TPSS run on GeSe (R-3m), sheet, 2 layers finished: hole effective mass m_h* harmonically averaged over directions = 0.263 m₀
HSE12 run on BaMgY2O5 (Immm) (remark: doubtful) finished: hole effective mass m_h* harmonically averaged over directions = 1.452 m₀
r2SCAN run on ordered Ga0.125Al0.875Sb0.5As0.5 (Pmm2) finished: hole effective mass m_h* harmonically averaged over directions = 0.204 m₀, enthalpy of mixing ΔH_mix from the Pmm2 end members GaAl7As8 and GaAl7Sb8 = 39.49 meV per atom
mBEEF run on ordered K0.5Li0.5Br (Cmcm) finished: hole effective mass m_h* harmonically averaged over directions = 1.467 m₀
PBEsol run on ordered AlP0.2Sb0.6As0.2 (Cm) finished: hole effective mass m_h* harmonically averaged over directions = 0.317 m₀, Voigt–Reuss–Hill shear modulus = 33.21 GPa, Young's modulus (Voigt–Reuss–Hill average) = 84.53 GPa, maximum phonon frequency at Γ (simulation cell) = 410.2 cm-1, enthalpy of mixing ΔH_mix from the Imm2 end members Al5PAs4 and Al5PSb4 = 10.74 meV per atom, Poisson's ratio from the Hill-averaged bulk and shear moduli = 0.273
TASK run on BaPb2Zr3O9 (C2) (remark: doubtful) finished: hole effective mass m_h* harmonically averaged over directions = 1.713 m₀
r2SCAN run on Cs2PdH2 (Pnnm) (remark: doubtful) finished: hole effective mass m_h* harmonically averaged over directions = 1.842 m₀
LDA run on Sr2SnI6 (C2/m), free-standing 2D crystal, 1L finished: hole effective mass m_h* harmonically averaged over directions = 1.284 m₀
r2SCAN run on ordered Sr0.5Ca2.5Ga2P4 (C2) finished: hole effective mass m_h* harmonically averaged over directions = 0.332 m₀, enthalpy of mixing ΔH_mix from the C2/c end members Sr3Ga2P4 and Ca3Ga2P4 = 16.69 meV per atom
r2SCAN run on HMnCl3 (P-1) (remark: not the ground state; doubtful) finished: hole effective mass m_h* harmonically averaged over directions = 1.496 m₀
GLLB-SC run on LiH2N (C2/c) finished: hole effective mass m_h* harmonically averaged over directions = 1.573 m₀
r2SCAN run on Sr8Bi3SbO2 (Amm2) finished: hole effective mass m_h* harmonically averaged over directions = 0.267 m₀
r2SCAN run on Rb3KNa2Li2Te4 (Fmm2) (remark: doubtful) finished: hole effective mass m_h* harmonically averaged over directions = 1.008 m₀
r2SCAN run on Pb3Sn2S2Te3 (Cm) (remark: doubtful: the gap is so narrow that the bands may be inverted) finished: hole effective mass m_h* harmonically averaged over directions = 0.079 m₀
rVV10 run on ordered W0.5Mo0.5S1.5Se0.5 (P2/m) finished: hole effective mass m_h* harmonically averaged over directions = 0.819 m₀
LDA run on ordered MgBr0.5I1.5 (Pm), free-standing 2D crystal, 2-layer finished: hole effective mass m_h* harmonically averaged over directions = 0.489 m₀
r2SCAN+D3(BJ) run on TeAsI (P2_1/m) finished: hole effective mass m_h* harmonically averaged over directions = 0.594 m₀
r2SCAN run on CsICl6 (R-3m) finished: hole effective mass m_h* harmonically averaged over directions = 1.030 m₀, median optical transition energy = 4.667 eV
LDA run on ordered WTe1.5S0.5 (Cm) finished: hole effective mass m_h* harmonically averaged over directions = 1.542 m₀
r2SCAN run on B2CS (I-42d) finished: hole effective mass m_h* harmonically averaged over directions = 0.327 m₀
r2SCAN run on Ba2SrS3 (Immm) finished: hole effective mass m_h* harmonically averaged over directions = 0.613 m₀
r2SCAN run on ordered Mg0.2Zn0.8Se (I-4) finished: hole effective mass m_h* harmonically averaged over directions = 0.332 m₀
PBEsol run on ordered CuCNTe0.5S0.5 (Pm) finished: hole effective mass m_h* harmonically averaged over directions = 0.415 m₀
TASK run on LaSeO3F (P2_1/m) finished: hole effective mass m_h* harmonically averaged over directions = 2.731 m₀